* gaseous RuF(CO)4⁺, singlet, cation of: tetracarbonylfluororuthenium: ωB97X-D3(BJ) Ru-F distance 1.903 Å, shortest Ru-C distance (center to ligand) 1.863 Å, longest Ru-C distance (center to ligand) 2.026 Å, smallest C-Ru-C angle 87 degrees, largest C-Ru-C angle 173 degrees, smallest C-Ru-F angle 86 degrees
* clean Cu(111), (cyclopentadienyl)tris(dimethylamido)hafnium adsorbed on a full inhibitor layer of hexanethiol (bound by HexSH → C6H13S* + ½ H2; 6.1 per nm²), less one molecule per cell,, in-plane cell area 1.48 nm²: r²SCAN+rVV10 (remark: not checked against measurements) molecular adsorption energy (negative if bound) -0.60 eV
* beta-N4Si3, Pb_Si defect, net spin moment: 1 μB for charge -1, 0 μB for charge -2: hybrid DFT (HSE06) (remark: one charge is never the lowest (negative U); it has rearranged away from the named sites; such energies were too low in their lab check) vertical emission energy if radiative (electron capture at charge -1) 0.49 eV, vertical photoionization energy (electron release from charge -2) 4.40 eV, vertical emission energy if radiative (hole capture at charge -2) 1.37 eV, vertical photoionization energy (hole release from charge -1) 5.28 eV
* Be-doped GaN (P63mc, 6.25% of Ga sites substituted, 2.7×10²¹ cm⁻³), periodic dopants in the neutral charge state, lattice vectors of the r2SCAN-relaxed undoped host, spin-orbit effects omitted: HSE06 on r²SCAN geometries (remark: this method missed its lab check) optical effective mass of the holes 1.29 m_e, unscreened plasma energy 1.72 eV
* N_O in amorphous Ga-Zn oxide (Ga:Zn = 2:1), on a host O site, original nearest neighbours Ga (1.83 Å), Ga (1.94 Å) and Zn (2.09 Å): HISS (remark: a learned potential made the glass; not checked against measurements, and a related check on crystals missed; one site in one model) reaction energy of filling the O vacancy (negative if favourable) (from ½N2, charge 0 when empty and -1 when filled, Fermi level at the conduction band minimum) -0.70 eV, reaction energy of filling the O vacancy (negative if favourable) (from ½N2, charge +2 when empty and -1 when filled, Fermi level at the conduction band minimum) -2.84 eV
* gas-phase DI channel e⁻ + HN3 → 2e⁻ + NNN⁺ + H, parent molecule: hydrazoic acid: r²SCAN-D4//ωB97X-D3(BJ) thermochemical threshold energy at 0 K 14.66 eV
* Co at the Σ13 (31-40)[0001] symmetric tilt grain boundary in hcp Ru, one solute atom per 0.83 nm²: DFT (r2SCAN) (remark: only its sign was checked against measurements; the host has moments that may be an artifact) Rice-Wang change in the work of separation per solute atom (negative if embrittling) (solute at its most stable site on either fracture surface) -0.22 eV, change in the work of separation per area (solute at its most stable site on either fracture surface) -0.04 J/m²
* amorphous In-Ga oxide (In:Ga = 2:1), O atom (neighbours Ga at 1.94 Å (which has 5 O), In at 2.01 Å (5 O), In at 2.06 Å (4 O); 3.83 Å from the defect) at interstitial H (charge -1; as H on metal; nearest metals In at 1.9 Å, In at 1.9 Å, In at 2.8 Å, In at 3.0 Å and In at 3.3 Å): HSE06 on r²SCAN geometries (remark: such values missed their lab check; a learned potential made the glass; usually not the lowest form at this charge; includes a lasting rearrangement of the glass) quadrupole coupling C_Q of ¹⁷O 4.84 MHz, field-gradient asymmetry η 0.62
* Co native oxide surface model: wurtzite CoO(0001), 5.7 OH/nm², all bridging, bis(ethylcyclopentadienyl)ruthenium adsorbed on a full inhibitor layer of butanethiol (bound by BuSH + OH* → C4H9S* + H2O; 5.7 per nm²), in-plane cell area 1.40 nm²: r²SCAN+rVV10 shortest distance from the molecule's C to an inhibitor's H 2.65 Å, height of the precursor's Ru above the undisturbed layer's top heavy atom 3.6 Å, net Bader charge of the adsorbed molecule 0.01 e
* reaction MoO2Br2* + H* → MoO2Br* + HBr* on Mo(110) precovered with 10.7 H per nm², slab cell with a surface area of 1.12 nm²: harmonic transition-state theory on optB88-vdW//rev-vdW-DF2 (remark: the same calculation in rev-vdW-DF2 missed its lab check on clean surfaces' barriers; it may split as it lands; only an estimate, as no saddle converged; may be too fast, as any rise to the separated fragments isn't counted) log10 of the forward rate constant in s⁻¹ (200 °C, per site at unit coverages) -13.6, log10 of the forward rate constant in s⁻¹ (300 °C, per site at unit coverages) -8.5, log10 of the forward rate constant in s⁻¹ (400 °C, per site at unit coverages) -4.9
* amorphous In-Ga mixed oxide with a molar In-to-Ga ratio of 1:2, metal atom (of those within 4 Å) whose 1s level changes most at interstitial H (charge +1): HSE06 ΔSCF on r²SCAN geometries (remark: not checked against measurements; a learned potential made the glass; some sites include a lasting rearrangement of the glass) scatter (1σ) of the core-level Ga 2p binding-energy shift (over 7 sites where that is Ga) 0.25 eV
* amorphous SiO2 with 4.1 F per nm², inhibitor layer of aniline (bound by aniline + F* → C6H6N* + HF), 1.45 nm² cell: ωB97M-V//r²SCAN+rVV10 (remark: r2SCAN+rVV10 missed its lab check on layers' densities and losses; one patch of a glass that a learned potential made; the full layer is unfavourable at 200 °C and 100 Pa; the slab has a lower form; this layer may not form) saturation coverage (until sites run out or further molecules gain over 0.5 eV less than the first) 4.1 molecules per nm²
* bare TiN(100), reaction [C4H10O3Si]H* + Ru(EtCp)2 → [C4H10O3Si]Ru(EtCp)* + EtCpH (Ru(EtCp)2 = bis(ethylcyclopentadienyl)ruthenium) at a full inhibitor layer of butyltrihydroxysilane (bound by Si(nBu)(OH)3 → SiC4H11O3* + ½ H2; 5.6 per nm²), 1.78 nm² cell, gas at 10 Pa: transition-state theory on r²SCAN+rVV10 (remark: not checked against measurements; from a constrained structure, not a true saddle; its electronic state is in doubt; with estimated vibrations) Arrhenius activation energy of the reaction from the adsorbed state (250 °C) 8.61 eV, log10 of the prefactor of the reaction from the adsorbed state in s⁻¹ (250 °C) 13.5, log10 of the rate constant of the reaction from the adsorbed state in s⁻¹ (250 °C) -69.5
* monoclinic AlCu (No. 12), off-center Cl_Cu, copper site, Wyckoff 2a, monoclinic angle β = 125°: DFT (r2SCAN) (remark: not checked against measurements) formation energy relative to that of Cl's most stable site (extreme Cu-rich limit, where a native defect costs no energy) 0.97 eV, formation energy relative to that of Cl's most stable site (extreme Al-rich limit, where a native defect costs no energy) 0.67 eV, formation energy relative to that of Cl's most stable site (chemical potentials midway between their two extremes) 0.67 eV
* Al2O3 on As-terminated GaAs(001), Al atom (bonded to 4 O at 1.74 to 1.79 Å; 4.3 Å into the amorphous Al2O3 from the interface) in a stack: hybrid DFT (HSE06) (remark: one small model of the interface) intrinsic-atomic-orbital (IAO) charge of Al (ground state) 1.33 e
* bare (100) surface of MgO, etch step *OH + *OH → *O + H2O(g) (H2O forming from OH and a neighbouring OH; once the site has reacted with 2 HCl), A_cell = 1.41 nm²: r²SCAN+rVV10 highest occupied level of the slab (after the step, with any gaseous product gone, relative to vacuum) -5.91 eV, lowest unoccupied level of the slab (after the step, with any gaseous product gone, relative to vacuum) -2.67 eV, change in the cell's outward dipole (after the step, with any gaseous product gone, from the surface before the step) 0.17 e Å
* GaAs(110), with one OH on each top Ga and one H on each top As, band of the bend of OH bonded to Ga (6 modes per cell), 1.4 nm² cell: r²SCAN+rVV10 harmonic wavenumber (intensity-weighted mean) 856 cm-1, harmonic wavenumber with D in place of H 606 cm-1
* the gas-phase reaction BiH2Cl → BiH + HCl: transition-state theory on ωB97M(2)//ωB97M-V (remark: not checked against measurements; the products need a change of spin) log10 of the high-pressure rate constant in s⁻¹ (200 °C) -2.6, log10 of the high-pressure rate constant in s⁻¹ (300 °C) 0.3, log10 of the high-pressure rate constant in s⁻¹ (400 °C) 2.3
* Cl_Ni substitution at the CSL Σ7 (321)[-111] symmetric tilt boundary in NiAl (CsCl structure), energetically preferred site, 0.92 nm² of boundary area per solute atom: DFT (r2SCAN) shortest Cl-Al distance from the solute 2.24 Å, shortest Cl-Ni distance from the solute 2.31 Å, Bader charge of the Cl solute -1.08 e, Voronoi volume of the Cl solute 15.4 Å³
* Zr in place of Hf at the head-to-tail 90° domain wall on (011) in polar orthorhombic (Pca21) HfO2, a twin that exchanges b and c, by the operation (a,c,b), charge 0, defect at (0, 0, 0) of the non-polar parent's cell, one defect per 74 Å² of wall, wall moving with oxygen staying in its cation tetrahedron: HSE06 on r²SCAN+rVV10 geometries (remark: not checked against measurements) barrier for the wall to step through the defect (easier direction) 0.055 eV, barrier for the wall to step through the defect (harder direction) 0.065 eV, highest overall climb for the wall to pass the defect (easier direction) 0.065 eV, highest overall climb for the wall to pass the defect (harder direction) 0.066 eV, barrier for the same area of wall without the defect 0.060 eV
* the aqueous cleavage of the Si-Ge bond of SiH2(OH)-Ge(SiH3)3 (a cluster model of SiGe) by OH⁻, 3 further explicit waters, etchant at 1 mol/L, direct path with no adduct: ωB97M-V/SMD//B3LYP-D4 (remark: this method missed its lab check; the change with temperature is unreliable; ωB97M-V's barriers for Ge and SiGe are far above those from measured etch rates) Gibbs energy barrier at 80 °C (largest rise from the reactants or any minimum reached first) 63.1 kJ/mol, log10 of the Eyring rate per bond in s⁻¹ (80 °C, 1 mol/L of etchant) 3.5
* free-standing HfO2 slab (parent phase: polar orthorhombic Pca21, orientation: (101), cation layers: 8), P ∥ c, 5 H2O(ads) per face, 36 Å² cell: r²SCAN+rVV10 (remark: not checked against measurements; it may have no barrier to the lower form; only metastable) effective coordination number in cation layer 1 (counted from the polarization's positive face) 6.6, effective coordination number in cation layer 2 (counted from the polarization's positive face) 6.6, effective coordination number in cation layer 3 (counted from the polarization's positive face) 6.7, effective coordination number in cation layer 4 (counted from the polarization's positive face) 6.5, effective coordination number in cation layer 5 (counted from the polarization's positive face) 6.6, effective coordination number in cation layer 6 (counted from the polarization's positive face) 6.5
* diamond cubic Si (No. 227), S_Si defect, charge +1, spin 1/2, about C3v symmetry, nucleus: Si with 4 Si at 2.36 to 2.37 Å, 8.06 Å from the atom with the most spin, mean of 3 alike: hybrid DFT (HSE06) net spin on the atom (in its Voronoi cell) 0.005 electrons, net s spin on the atom (in its PAW sphere) 0.001 electrons, net p spin on the atom (in its PAW sphere) 0.001 electrons
* two-atom system of uncharged V and Hf in free space, lowest electronic state found, unrestricted calculation: scalar-relativistic r²SCAN expectation value of S² (0.7 Å apart) 0.75, expectation value of S² (0.8 Å apart) 0.75, expectation value of S² (0.9 Å apart) 0.75, expectation value of S² (1 Å apart) 0.75, expectation value of S² (1.1 Å apart) 0.76, expectation value of S² (1.2 Å apart) 0.75
* gaseous PCl2Br, name: bromodichlorophosphine: ωB97X-D3(BJ) harmonic wavenumber (mode 1 of 6 in ascending order) 159 cm-1, harmonic wavenumber (mode 2 of 6 in ascending order) 170 cm-1, harmonic wavenumber (mode 3 of 6 in ascending order) 241 cm-1, harmonic wavenumber (mode 4 of 6 in ascending order) 430 cm-1, harmonic wavenumber (mode 5 of 6 in ascending order) 528 cm-1, harmonic wavenumber (mode 6 of 6 in ascending order) 533 cm-1
* a-InGaZnO4 (cooling rate 270 K/ps), O atom (bonded to 2 In and 1 Ga; 3.28 Å from the defect) at an O vacancy holding two H (charge 0; as two H on metals; the missing O was bonded to 2 Ga and 1 Zn; nearest metals Zn at 1.8 Å, Ga at 2.0 Å, Ga at 2.2 Å, In at 3.6 Å and Zn at 3.7 Å): DFT (r2SCAN) (remark: not checked against measurements; a learned potential made the glass; includes a lasting rearrangement of the glass; with the core hole its sign may differ) initial-state O 1s binding-energy shift (relative to its element's mean in the defect-free film) -0.23 eV, initial-state O 1s binding-energy shift (relative to the same atom without the defect) 0.07 eV
* the reaction SiFI3* → SiFI2* + I* on Si-terminated MnP-type RhSi(011) (axes b < a < c): optB88-vdW//rev-vdW-DF2 (remark: not checked against measurements) reaction energy (each species adsorbed separately) -1.53 eV
* adlayer of atomic Ti on Si/Ti-terminated C54-TiSi2(131) (axes a < b < c), slab cell with a surface area of 1.11 nm²: rev-vdW-DF2 (remark: not checked against measurements; lies above a mixture of thinner and denser layers in rev-vdW-DF2; the program warned about an electronic state) mean formation energy per adsorbate (10.9 per nm², against Ti(s)) 0.11 eV, mean formation energy per adsorbate (12.7 per nm², against Ti(s)) 0.10 eV
* amorphous oxide with a metal composition of In:Ga:Zn = 5:1:6, O atom (bonded to 2 In and 1 Zn; 2.58 Å from the defect) at interstitial H (charge -1; as H on metal; nearest metals In at 2.1 Å, In at 2.2 Å, In at 2.2 Å, In at 2.9 Å and Zn at 2.9 Å): LAK on r²SCAN geometries (remark: such values missed their lab check; a learned potential made the glass; usually not the lowest form at this charge) quadrupole coupling C_Q of ¹⁷O 3.45 MHz
* rutile-structured TiO2, commensurately strained (001) film on SnO2, I-4 structure, indexed on the ideal rutile cell with a ≤ b: r²SCAN+rVV10 (remark: this method missed its lab check; r2SCAN+rVV10 missed a lab check of how strain shifts anatase's soft mode; undoped rutile TiO2 comes out much too soft) soft-mode frequency along a 116 cm-1, soft-mode frequency along b 116 cm-1, soft-mode frequency along c 156 cm-1, soft-mode share of the ionic permittivity along a 0.56, soft-mode share of the ionic permittivity along b 0.56, soft-mode share of the ionic permittivity along c 0.86
* Langmuir–Hinshelwood step cyclo[CCCH2CHCCHCH2CH](a) + O(a) → cyclo[CCCH2CHCCCH2CH](a) + OH(a) over Ir(111): rev-vdW-DF2 (remark: a much lower path may exist) C-H distance in the transition state (breaking bond) 1.33 Å, H-O distance in the transition state (forming bond) 1.33 Å, magnitude of the transition state's imaginary frequency (rigid slab) 1459 cm-1, net Bader charge on the adsorbate in the transition state -1.09 e, zero-point correction to the forward barrier -0.16 eV
* the gas-phase dissociative ionization e⁻ + InHFCl → InHF⁺ + Cl + 2 e⁻: PBE0-D3(BJ)//ωB97X-D3(BJ) (remark: not checked against measurements) thermochemical threshold energy at 0 K 11.56 eV